Simulation summary

| Compound | Symmetry | System | Method | Remark | ΔE$_{B}$(P 2p) relative to P_Si (q = +1) [eV] | Initial-state P 2p binding-energy shift with respect to the P_Si defect with charge +1 [eV] | Final-state screening term in ΔE$_{B}$(P 2p) relative to P_Si(q = +1) [eV] |
|---|---|---|---|---|---|---|---|
| 4H-SiC | P63mc | Mg on Si's site next to P on Si's site, 4H polytype, charge -1, on the Si site with 4 C at 1.88 to 1.89 Å, atom: P with 4 C at 1.73 to 1.84 Å, part of the defect | r2SCAN ΔSCF | such values missed their lab check, which had only other elements | -0.96 | -0.98 | 0.02 |